When an Al atom occupying a Zr lattice site paired with a Sc atom occupying a Zr lattice site in monoclinic ZrO₂ (charge -1, spin 1/2, about C1 symmetry, nucleus: Zr with 7 O at 2.06 to 2.31 Å, 4.01 Å from the atom with the most spin) is calculated with PBEsol on HSE06 geometries (remark: this charge is never the stable one; the isotropic part is numerically unsure by about 3 MHz; the isotropic part lacks core polarization), the ⁹¹Zr isotropic hyperfine coupling constant is -0.24 MHz.

We ran RPBE on intergranular diffusion of Mn in fcc Cu along the (321)[1̄11] symmetric tilt CSL boundary (Σ7) (remark: the same calculation in r2SCAN missed its lab check) and found that its ΔE for moving the solute from its most stable bulk Cu site to the segregation site (negative = downhill) is -0.24 eV.

We ran RPBE on r²SCAN geometries on the recoil ejection of SiH from the surface of β-phase Si₃N₄(0001) with Si–H at 6.0 per nm² and NH at 6.0 per nm² (kick along the outward normal to the group SiH as a whole, which has 3 Si-N bonds to the surface and whose Si lies 1.16 Å below the highest atom, 1.50 nm² cell at 0 K) (remark: not checked against measurements) and found that its single-point removal energy of neutral SiH with no geometry optimization is 12.06 eV.

We ran HSE06 + transition-state theory with r²SCAN prefactors on H interstitial in amorphous In-Ga-Zn-O (In:Ga:Zn = 2:2:1) (168-atom sample no. 6) (remark: a learned potential made the glass; the activation energy is too high, to judge by measurements; corrected for the glass's own relaxation) and found that its activation energy Ea for diffusion of the defect with charge +1 between 100 and 400 °C is 1.09 eV and its log10 of the diffusion prefactor in cm²/s (charge +1, 100 to 400 °C) is -1.8.

We ran r2SCAN meta-GGA on the F-43m GaSb host with silicon incorporated at 3.12% of the antimony lattice positions (5.5×10²⁰ cm⁻³) (periodic array of neutral dopants, at the undoped r2SCAN+rVV10 lattice, no spin-orbit coupling) (remark: not checked against measurements) and found that its free-hole-to-acceptor ratio p/NA is 1.

When the HfO₂/Si(001) interface with As substituting the Si of a dangling bond backed by two Si and one O (0.5 Å into the Si from interface 1, the upper (001) face of Si against HfO2) is calculated with HSE06 hybrid DFT (remark: one site in one model), the net spin moment, q = -1 is 1 μ_B, the distance from the As atom to its nearest bonded neighbor, Si, in the -1 charge state is 2.368 Å, the net atomic charge on the As atom from IAO population analysis, charge state -1 is -0.07 e and the max. Hirshfeld spin per atom (As, q = -1) is 0.68 μ_B.

When Zr on La's site next to a vacancy of O in hexagonal La2O3 (P-3m1) (charge -2, spin 3/2, on the O site with 4 La at a mean 2.39 Å, about C3v symmetry, nucleus: O with 5 La at 2.44 to 2.80 Å, 5.24 Å from the atom with the most spin, mean of 3 alike) is calculated with DD-PBE0 on HSE06 geometries, the isotropic hyperfine interaction with the oxygen-17 nucleus is 0.95 MHz, the electron–nuclear dipolar coupling constant T for ¹⁷O (A∥ = A_iso + 2T) is 0.15 MHz, the CQ(¹⁷O) is 0.88 MHz and the Voronoi spin population of the atom is -0.004 electrons.

When the formation of [As(H₂PO₄)₂(OH)] and H₂O from [As(H₂PO₄)(OH)₂] and H₃PO₄ in aqueous solution (ligand, in any protonation state: phosphate) is calculated with ωB97M-V/C-PCM//B3LYP-D4 with no outer waters (remark: not checked against measurements, and ωB97M-V/SMD's mean absolute error on binding constants is 9.3 log units), the log Keq at 25 °C is 1.3.

We ran DFT (PBEsol) on charge-compensated Sc-doped tetragonal HfO₂ (P42/nmc) with Sc on 6.25% of cation sites and vacancies on 1.56% of O sites (clamped to the polar phase's (001) plane at 0% biaxial strain, in its own lowest orientation, one quasi-random Hf30Sc2O63 cell) (remark: the same calculation in r2SCAN+rVV10 missed its lab check; the tetragonal cell is distorted, and is tetragonal only on average) and found that its energy relative to the polar orthorhombic Pca2_1 film is 50.5 meV per formula unit.

When a C atom occupying an As lattice site paired with a Te atom occupying an As lattice site in zinc-blende AlAs (F4̄3m, #216) (charge 0, Cs symmetry, local vibrational mode: the 6th highest of 13 found about its light atoms, mostly of atoms other than the defect's C, in a phonon gap) is calculated with r2SCAN meta-GGA (remark: its lab check passed, but had no case like this; further local modes may be missing), the harmonic frequency is 314 1/cm.

When a substitutional Be atom paired with a substitutional Be atom in diamond (C) (charge -2, atom: Be with 3 C at 1.60 Å and 1 Be at 2.00 Å, part of the defect) is calculated with PBEsol ΔSCF on r²SCAN geometries (remark: such values missed their lab check, which had only other elements; one k-point can split like atoms by about 0.3 eV), the Be 1s core-level shift with respect to Be_C in the -2 charge state is 2.06 eV.

When antipolar orthorhombic (Pbca) Hf0.5Zr0.5O2 with N on 1.56% of the anion sites and F on 1.56% of the anion sites (stress-free, one quasi-random Hf16Zr16O62NF cell) is calculated with HSE06 on r²SCAN+rVV10 geometries (remark: not checked against measurements), the highest occupied electronic level measured from that of the polar Pca2_1 structure, with energies lined up at the anions is 0.10 eV and the lowest unoccupied level relative to that of the polar Pca21 phase, aligned at the anions is -0.17 eV.

We ran r²SCAN+rVV10 on the band of the Si-O stretch of O bonded to B and Si (mixed with the bend of OH bonded to Si; bend of OH bonded to B; the higher in wavenumber of 2 such; one mode per cell) at the reacting site after the step B-O-H* + Hf(NMe2)4 → B-O-Hf(NMe2)3* + HNMe2 (earlier: BCl3 binds at O-H and loses Cl as HCl, then H2O replaces the grafted group's Cl with OH, releasing HCl (twice)) on SiO₂(101) (α-cristobalite, 4.9 single silanols/nm²) (1.6 nm² cell) (remark: not checked against measurements; the product may have lower forms) and found that its absolute IR intensity A per cell (E-field perpendicular to the surface) is 26 km/mol.

When a Mg atom occupying a Hf lattice site paired with an Y atom occupying a Hf lattice site in hafnium oxide HfO₂ (Pca2₁, #29) (in its lowest form at each charge) is calculated with HSE06 hybrid DFT (remark: the pair may not be bound; its two charges lie on unlike sites or axes; not checked against measurements), the (-/3-) charge transition level above the VBM is 1.64 eV, the pressure coefficient of the energy separation from the VBM up to the (-1/-3) level is 10 meV/GPa and the d[EC − ε(-1/-3)]/dP is -1 meV/GPa.

We ran rev-vdW-DF2 on a vdW heterojunction of 1L MgBr₂ on 1L GaSe with antiparallel AbbA-CbA stacking order (sites lettered from the bottom, anions in capitals, strained to a common lattice) (remark: not checked against measurements) and found that its Ev vs. top-surface vacuum level is -5.814 eV and its CB edge position vs. top vacuum level is -4.062 eV.

We ran r2SCAN meta-GGA on a Te atom occupying an O lattice site in wurtzite ZnO (net spin 0 μB at charge +6 and 1 μB at charge +5) (remark: the same atoms are lower as another defect; it has rearranged away from the named sites; one charge is never the lowest (negative U); an unsure charge correction; this method missed its lab check) and found that its (6+/5+) charge transition level above the VBM is 0.13 eV and its (6+/5+) charge transition level below the CBM is 1.13 eV.

We ran HSE06 on r²SCAN geometries on a Ga atom (bonded to 5 O; to 6 O without the defect; 3.84 Å from the defect) at an O vacancy (charge +2; the missing O was bonded to 4 Ga; nearest metals Ga at 2.1 Å, Ga at 2.1 Å, Ga at 2.3 Å, Ga at 2.4 Å and Ga at 3.1 Å) in amorphous Ga₂O₃ (remark: such values missed their lab check; a learned potential made the glass) and found that its gallium-71 quadrupolar coupling C_Q is -14.6 MHz.

When interstitial Zn in diamond-cubic Ge (Fd-3m) (at the measured lattice, charge +1, spin 1/2, about Td symmetry, nucleus: Ge with 4 Ge at 2.45 to 2.51 Å and 1 Zn at 2.57 Å, 2.57 Å from the atom with the most spin, mean of 4 alike) is calculated with DD-PBE0 on HSE06 geometries (remark: probably depends on the cell's size; the isotropic part lacks core polarization), the a_iso(⁷³Ge) is -31.2 MHz and the ⁷³Ge dipolar hyperfine constant T (A∥ = a_iso + 2T) is 0.10 MHz.

We ran HSE06 ΔSCF on an O atom (bonded to 2 Ga at 1.81 to 1.91 Å and 1 Zn at 1.94 Å; 2.7 Å from the defect's centre; 2.3 Å into the amorphous In3GaZn2O8 from the interface) at an O vacancy with added NH (charge +3; spin moment 1 μB; 1.0 Å into the amorphous In3GaZn2O8 from the interface) in a stack of amorphous Al2O3 on amorphous In3GaZn2O8 (remark: atoms' shifts narrowly missed their lab check; one small model of the interface; the mean of any spin-split line; includes a wider rearrangement of the stack; atoms move off their sites) and found that its change in the same atom's O 1s binding energy on introducing the defect is 0.49 eV.

When Y on Zr's site in ZrSiO4 (I41/amd) (charge +1, spin 1, about C1 symmetry, nucleus: Si with 4 O at 1.60 to 1.66 Å, 3.54 Å from the atom with the most spin) is calculated with PBEsol on HSE06 geometries, the Voronoi spin population of the atom is -0.005 electrons.

We ran DFT (PBEsol) on Ni (Fm3̄m, #225) (in shear on (111) along [-1-12], other stresses relaxed) and found that its ε⊥ (normal to the slip plane) at shear strain γ = 1.4% is 0.0 %, its ε⊥ (normal to the slip plane) at shear strain γ = 3.5% is 0.1 %, its ε⊥ (normal to the slip plane) at shear strain γ = 7% is 0.4 %, its ε⊥ (normal to the slip plane) at shear strain γ = 10.5% is 1.0 % and its ε⊥ (normal to the slip plane) at shear strain γ = 14% is 1.7 %.

When a Ti atom occupying a B lattice site in cubic BN (charge 0, spin 1/2, about D2d symmetry, nucleus: B with 4 N at 1.56 Å, 3.62 Å from the atom with the most spin, mean of 2 alike) is calculated with PBEsol on HSE06 geometries, the a_iso(¹¹B) is 0.00 MHz, the axial part b of the boron-11 hyperfine tensor (where A∥ = a + 2b) is 0.49 MHz, the boron-11 quadrupole coupling constant (QCC) is -0.05 MHz and the Voronoi spin population of the atom is 0.000 electrons.

When an In atom (bonded to 5 O; 2.79 Å from the defect) at an O vacancy holding two H (charge +2; as one H on metal and a hydroxyl; the missing O was bonded to 3 In; nearest metals In at 2.1 Å, In at 2.1 Å, In at 2.2 Å, In at 3.0 Å and In at 3.5 Å) in amorphous indium gallium zinc oxide with an atomic ratio of In:Ga:Zn = 4:1:1 is calculated with LAK on r²SCAN geometries (remark: such values missed their lab check, which had only other elements; a learned potential made the glass; the structure isn't a minimum in HSE06), the ¹¹⁵In NQCC (C_Q) is 113 MHz.

We ran PBEsol (partly with r²SCAN force constants) + T-matrix and Boltzmann transport on P on Be's site in wurtzite BeO (P63mc) (charge +1, no free-carrier scattering, 1e20 defects/cm³, averaged over directions) (remark: the same calculation in r2SCAN missed its lab check on dopants that give free carriers; the defect's scattering is probably a little low; from a small supercell, whose images affect the defect strongly; rough, as an atom is too loosely held to be harmonic) and found that its lattice thermal conductivity reduction at room temperature is 68 % and its 300 K thermal resistivity rise due to defects is 5.8 m K/kW.

When Br diffusion along the Σ11 (113)[1-10] symmetric tilt grain boundary in fcc Rh is calculated with r2SCAN meta-GGA (remark: this method missed its lab check), the migration barrier of the Br_Rh–V_Rh complex in the [11̄0] direction is 1.82 eV, the migration barrier of the Br_Rh–V_Rh complex in the [332̄] direction is 2.47 eV, the migration energy of the Br interstitial or interstitialcy along [11̄0] is 0.90 eV and the migration energy of the Br interstitial or interstitialcy along [332̄] is 1.37 eV.

When the reaction Ru(Me-amd)2(CO)2* → Ru(CH3NC(CH3)NCH2)(Me-amd)(CO)2* + H* on Ru(0001) precovered with 13.2 Al per nm² (1.59 nm² cell, Me-amd: N,N'-dimethylacetamidinate) is calculated with RPBE//rev-vdW-DF2 (remark: the barrier may be too high, as the path starts above the reactants' lowest state; the surface itself rearranges; the layer rearranges into a higher form than its reference, and a lower one may exist; the search may have missed a lower arrangement of the layer; the reactant is unbound in this method, so this means little), the ETS − EIS, with the adsorbed reactant as initial state is 2.40 eV.

When an O atom (bonded to 1 H at 0.98 Å and 2 Al at 1.85 to 1.89 Å; bonded to the added H; 5.1 Å into the amorphous Al2O3 from the interface at the N face (000-1) of GaN) at interstitial H (charge +1; 5.3 Å into the amorphous Al2O3 from the interface at the N face (000-1) of GaN) in a stack of Al₂O₃ on (0001)-oriented GaN is calculated with PBEsol ΔSCF on HSE06 geometries (remark: atoms' shifts narrowly missed their lab check; one small model of the interface; the glass has partly ordered; includes a wider rearrangement of the stack), the change in the same atom's O 1s binding energy on introducing the defect is 2.22 eV, the initial-state O 1s binding energy shift relative to the same atom in the defect-free structure is 1.73 eV and the O 1s chemical shift due to final-state effects, relative to the same atom in the defect-free system is 0.49 eV.

We ran HSE06 ΔSCF on r²SCAN+rVV10 geometries on a Cl atom (in Cl3Zr; bonded to Zr) of reacted ZrCl4 (split into Cl3Zr (on In and O) and Cl (on In)) on (111)-oriented bixbyite In₂O₃ with a bare surface (coverage 0.56 per nm²) (remark: its lab check passed, but had no case like this; other products may be lower) and found that its binding energy Eb of the chlorine 2p3/2 level with respect to the vacuum level of the surface without adsorbates (calibrated to one measured line) is 203.63 eV.

We ran r2SCAN meta-GGA on the Si→Al substitution at the coincident-site-lattice interface of C54 TiSi₂(001) and body-centered cubic Ta(110) (substituting on the most open Si site, one solute atom per 1.18 nm², matched at 6:15 surface cells, rotated by 10.7°, Ta strained by 1.6% and 0.2%, with a the shortest axis and c the longest) (remark: not checked against measurements; an idealized interface, with no sites tried inside the Ta) and found that its solute segregation energy, referenced to a substitutional site in bulk TiSi₂ (negative values favour segregation) is -0.19 eV.

We ran r²SCAN on r²SCAN+rVV10 geometries on the reaction Si-O + HCl → Si-Cl + H-O of one molecule with one Si-O bond in borosilicate glass with an atomic ratio B:Si = 4:15 (modeled as Si₃₀B₈O₇₂) (at one 1.63 Å bond picked for a low product, with the attacked Si bonded to 4 O, and the leaving O to 1 B and 1 Si at an angle of 137° to the bond) (remark: the same calculation in r2SCAN+rVV10 missed its lab check on reaction energies; the glass is a bond-switching model) and found that its reaction energy ΔE referenced to the isolated molecule and the bare glass, negative if favorable is -0.10 eV.

We ran r²SCAN with HSE06 band edges on a Nb atom occupying an Al lattice site in ordered In₀.₂₅Al₀.₇₅As (P4̄3m, #215) (an ordered alloy) (remark: less sure for a partly filled d or f shell; a charge may not be stable) and found that its (2+/+) charge transition level above the VBM is 0.21 eV, its (2+/+) charge transition level below the CBM is 1.94 eV, its (0/-) charge transition level above the VBM is 2.08 eV and its (0/-) charge transition level below the CBM is 0.07 eV.

We ran ωB97M-V/C-PCM//B3LYP-D4 on the aqueous cleavage of the Si-O bond of Si(OH)-O at a corner of the cube Si8O12, whose other corners bear H (a cluster model of SiO2) by HF with H3O⁺ (3 further explicit waters, etchant at 1 mol/L, its parts already together, associative path) (remark: this method missed its lab check) and found that its overall free-energy barrier ΔG‡ (25 °C, largest climb from the reactants or any earlier minimum) is 85.8 kJ mol⁻¹ and its common logarithm of the transition-state theory (TST) rate per bond per second with 1 molar pre-associated etchant at 25 °C is -2.2.